Calculated properties

| crystal | symmetry | method | remark | energy of mixing ΔE_mix (reference states: MgBeAsH and ZnBeAsH, both in space group P3m1) [meV/atom] |
|---|---|---|---|---|
| MgZn2Be3As3H3 | R3 | PBEsol | doubtful: the cell and its end members may not have kept one structure | 4.594 |